Crystal; Symmetry; Case; Theory; Result
ScPd5Sn; P4/mmm; (112) surface, slab: large; RPBE; "adsorption energy of O by RPBE 0.23 eV; adsorption energy of OH by RPBE -0.54 eV; adsorption energy of O less that of OH by RPBE 0.77 eV"
SnCd2As4(001) surface; Pnma; -; RPBE; "adsorption energy of O by RPBE 1.17 eV; adsorption energy of CO by RPBE -0.03 eV; adsorption energy of O less that of CO by RPBE 1.20 eV"